## Ca4Au3Ga [Pmm2]
r²SCAN results
shear modulus G: 18.0 GPa
modulus of elasticity: 47.9 GPa
Poisson ratio (ν): 0.33
calculated density: 6.72 g/cm3
bulk modulus: 46.2 GPa
elastic anisotropy index Aᵁ: 1.2